r2SCAN+rVV10 gives the reaction SiH2CH3* → SiH2* + CH3* (decomposition of an adsorbed fragment; the group's CH3 moves to a surface Si atom that is three or more bonds from its site, and its Si atom bonds to a surface Ge atom that is two bonds from its site) at the two atoms of one dimer (Si-SiH2CH3 and Si-H) on otherwise clean 2×1 surface of fully strained Si0.5Ge0.5(001) on Si, in-plane strain −2.0% (2.36 nm² cell) (remark: a state with two lone dangling bonds may have a lower, spin-polarized form; one random arrangement of the alloy) a product-state bond length of the newly formed C–Si bond of 1.88 angstrom and a product-state bond length of the newly formed Si–Ge bond of 2.46 angstrom.

r2SCAN+rVV10 gives the reaction Al(CH3)2* → AlCH3* + CH3* (decomposition of an adsorbed fragment; the group's CH3 moves to a surface Si atom that is three or more bonds from its site, and its Al atom bonds to a surface Si atom that is two bonds from its site) at the two atoms of one dimer (Si-Al(CH3)2 and Si-CH3) on otherwise clean Si(001)-2×1 (2.36 nm² cell) (remark: a state with two lone dangling bonds may have a lower, spin-polarized form; the surface rearranged as it relaxed) a product-state bond length of the newly formed C–Si bond of 1.88 angstrom and a product-state bond length of the newly formed Al–Si bond of 2.47 angstrom.

r2SCAN+rVV10 gives the ligand transfer F* + AlCl(CH3)2 → CH3* + AlFCl(CH3), which hands CH3 to a top Si atom (originally bonded to 3 O and 1 F) on α-cristobalite SiO2(101) at a surface fluorine density of 4.9 nm⁻² (1.63 nm² cell) a length of the C–Si bond formed in the reaction, in the product geometry of 1.83 angstrom.

r2SCAN+rVV10 gives the reaction BuCCH → C6H10* (in which the surface's Si-N bond parts; BuCCH = 1-hexyne) on amorphous Si3N4 with surface densities of 4.3 NH2 and 4.3 NH per nm² (1.16 nm² cell) (remark: its edge-sharing tetrahedra may be unusually reactive; one patch of a glass that a learned potential made; the slab has a lower form) a bond distance of the new C-Si bond in the final state of 1.85 angstrom and a bond distance of the new C-N bond in the final state of 1.37 angstrom.